DFT results

At the r2SCAN level, BaPb$_{2}$F$_{6}$ (Immm) (remark: doubtful) shows a harmonic average of the effective mass of holes over crystal directions of 2.886 m_0.
At the r2SCAN level, MgAs$_{2}$ (I4$_{1}$22) (at 4 GPa) shows a volume strain ε$_{V}$ of -7.635 %.
According to r2SCAN+rVV10, PbZnSSe (P63mc) has an electron effective mass m* of 0.31 m_0.
At the HSE06 level, Ca$_{3}$IrC$_{4}$ (C2/m) shows a formation energy per atom of -0.20 eV atom⁻¹.
According to PBEsol, Sn3Pb (Pm-3m) has a maximum phonon frequency at Γ (simulation cell) of 86.32 cm⁻¹ and a ΔE$_{mix}$ vs. Fm$\bar{3}$m Pb and Fm$\bar{3}$m Sn of 10.04 meV atom⁻¹.
At the HSE06 level, Ba$_{4}$ZnO$_{5}$ (I4) shows a volumetric mass density of 6.001 g/cm^3, an average nearest-neighbor distance of 2.347 Å, a cell length a of 8.112 Å, a c-axis length of 5.842 Å and a Ba-site bond length averaged over the 6 nearest neighbours of 2.769 Å.
According to PBEsol, ordered BaSe$_{0.25}$Te$_{0.75}$ (Pmmm) (remark: without LO-TO splitting) has a highest optical phonon frequency at Γ of 121 cm⁻¹.
According to r2SCAN, HfIr$_{2}$In (P4/mmm) has a volumetric mass density of 16.63 g/cm^3, an average nearest-neighbor distance of 2.821 Å, a cell length a of 4.315 Å, a c-axis length of 3.635 Å and a Hf-site bond length averaged over the 12 nearest neighbours of 2.898 Å.
At the PBEsol level, InGaSTe (Pm) (+2% biaxial strain in the (001) plane) shows an E$_{strain}$ of 2.739 meV atom⁻¹ and a mean biaxial stress (tension positive) of 0.814 GPa.
According to LDA, WCu$_{4}$ (I4/mmm) has a formation energy per atom of 0.15 eV atom⁻¹.
At the HSE06 level, 2H-CuAlO$_{2}$ (+1.6% biaxial strain in the (10-10) plane, other dimensions held) shows a calculated direct gap E$_{g}$,dir of 3.967 eV, an E$_{strain}$ of 8.099 meV atom⁻¹ and a mean biaxial stress (tension positive) of 7.817 GPa.
At the SevenNet-0 (machine-learned potential) level, Ca2ScIO6 (R3) shows a mean atomic volume of 14.2 Å3/atom.